Simulation summary

Within HSE06 hybrid DFT, In<sub>3</sub>GaAl<sub>2</sub>AsSb<sub>5</sub> (P1, No. 1) is found to have an energy of mixing ΔE<sub>mix</sub> (reference states: Ga<sub>4</sub>Al<sub>2</sub>AsSb<sub>5</sub> and In<sub>4</sub>Al<sub>2</sub>AsSb<sub>5</sub>, both in space group C2) of 0.917 meV per atom.